DFT results

At the PET-OMat-S (machine-learned potential) level, TiSn2S2SeTe3 (P1) (remark: doubtful: it includes the strain energy of another functional's geometry) shows an energy of mixing ΔE_mix (reference states: Ti3S2SeTe3 and Sn3S2SeTe3, both in space group R3) of 7.542 meV atom⁻¹.